When LaScGa2Al2 intermetallic (P-3m1) is calculated with r2SCAN meta-GGA, the main component V_zz of the EFG tensor at La is -4.82 ×10²¹ V/m², the La quadrupolar asymmetry parameter η_Q is 0.00, the magnitude of the La quadrupole coupling constant is 24.0 MHz, the max. NQR freq. (La) is 5.15 MHz, the main component V_zz of the EFG tensor at Sc is -1.56 ×10²¹ V/m² and the Sc quadrupolar asymmetry parameter η_Q is 0.00.

We ran r2SCAN meta-GGA on NbMn2 intermetallic (Fd-3m) and found that its main component V_zz of the EFG tensor at Nb is 1.13 ×10²¹ V/m², its Nb quadrupolar asymmetry parameter η_Q is 0.39, its magnitude of the Nb quadrupole coupling constant is 8.78 MHz, its max. NQR freq. (Nb) is 1.45 MHz, its main component V_zz of the EFG tensor at Mn is 0.20 ×10²¹ V/m² and its Mn quadrupolar asymmetry parameter η_Q is 0.73.

We ran r2SCAN meta-GGA on Ba2RhCuZn6 (Fm-3m) and found that its main component V_zz of the EFG tensor at Ba is 0.00 ×10²¹ V/m², its main component V_zz of the EFG tensor at Rh is 0.00 ×10²¹ V/m², its main component V_zz of the EFG tensor at Cu is 0.00 ×10²¹ V/m², its main component V_zz of the EFG tensor at Zn is -12.1 ×10²¹ V/m², its Zn quadrupolar asymmetry parameter η_Q is 0.00 and its magnitude of the Zn quadrupole coupling constant is 35.6 MHz.

When C12H11ClN2O8 (C2/c) is calculated with r2SCAN+rVV10, the main component V_zz of the EFG tensor at N is 2.17 ×10²¹ V/m², the N quadrupolar asymmetry parameter η_Q is 0.86, the magnitude of the N quadrupole coupling constant is 1.07 MHz, the max. NQR freq. (N) is 1.04 MHz, the main component V_zz of the EFG tensor at Cl is -0.25 ×10²¹ V/m² and the Cl quadrupolar asymmetry parameter η_Q is 0.48.

When TiFe2Pd8 intermetallic (C2/m) is calculated with r2SCAN meta-GGA, the main component V_zz of the EFG tensor at Ti is -0.90 ×10²¹ V/m², the Ti quadrupolar asymmetry parameter η_Q is 0.60, the magnitude of the Ti quadrupole coupling constant is 5.35 MHz, the max. NQR freq. (Ti) is 1.10 MHz, the main component V_zz of the EFG tensor at Fe is 1.20 ×10²¹ V/m² and the Fe quadrupolar asymmetry parameter η_Q is 0.31.

We ran r2SCAN+U on sodium ytterbium copper fluoride (NaYbCu2F8) (I422) and found that its main component V_zz of the EFG tensor at Na is 0.45 ×10²¹ V/m², its Na quadrupolar asymmetry parameter η_Q is 0.00, its magnitude of the Na quadrupole coupling constant is 1.14 MHz, its max. NQR freq. (Na) is 0.572 MHz, its main component V_zz of the EFG tensor at Cu is -17.3 ×10²¹ V/m² and its Cu quadrupolar asymmetry parameter η_Q is 0.04.

We ran r2SCAN+U on LiMnGe2O6 (C2/c) and found that its main component V_zz of the EFG tensor at Li is 0.162 ×10²¹ V/m², its Li quadrupolar asymmetry parameter η_Q is 0.96, its magnitude of the Li quadrupole coupling constant is 0.157 MHz, its max. NQR freq. (Li) is 0.090 MHz, its main component V_zz of the EFG tensor at Mn is 2.01 ×10²¹ V/m² and its Mn quadrupolar asymmetry parameter η_Q is 0.84.

We ran r2SCAN meta-GGA on CaPd4Pt2 intermetallic (I4/mmm) and found that its main component V_zz of the EFG tensor at Ca is 1.49 ×10²¹ V/m², its Ca quadrupolar asymmetry parameter η_Q is 0.00, its magnitude of the Ca quadrupole coupling constant is 1.47 MHz, its max. NQR freq. (Ca) is 0.315 MHz, its main component V_zz of the EFG tensor at Pd is 4.13 ×10²¹ V/m² and its Pd quadrupolar asymmetry parameter η_Q is 0.72.